First-principles data

1. reaction Al(EtCp)I2* → AlI2* + (EtCp)* on Al-terminated Ni2Al3(10-11): RPBE//rev-vdW-DF2 (remark: this method puts whole depositions too far uphill; an adsorbate's ring lies on the surface, and has nearly left its metal) ΔE_rxn (species adsorbed separately) -0.53 eV
2. bixbyite In2O3, Mo_In–F_i, charge 0, spin 1, on the In site with 6 O at a mean 2.19 Å, about C1 symmetry, nucleus: Mo with 6 O at 1.96 to 2.17 Å and 1 F at 2.07 Å, part of the defect and with the most spin: HSE06 (remark: transition-metal guests' couplings missed their lab check; the orbital term is left out, and may be large) principal value of A(⁹⁵Mo) smallest in magnitude 67.5 MHz, principal value of A(⁹⁵Mo) second largest in magnitude 101 MHz, principal value of A(⁹⁵Mo) largest in magnitude 101 MHz, ⁹⁵Mo isotropic HFCC due to spin polarization of the core electrons 18.3 MHz
3. baddeleyite (ZrO2), Ti_Zr–F_i, charge -2, spin 1/2, about C1 symmetry, nucleus: Zr with 7 O at 2.08 to 2.25 Å, 3.39 Å from the atom with the most spin: DD-PBE0 on HSE06 geometries site spin magnetisation (Voronoi-cell integration) 0.004 electrons
4. gas-phase reaction RuOF4 + H2O2 → RuO(OOH)F3 + HF: CCSD(T)//ωB97X-D3(BJ) (remark: the same calculation in ωB97M-V missed its lab check on transition metals' reaction enthalpies) ΔH of reaction at 298 K -70.5 kJ/mol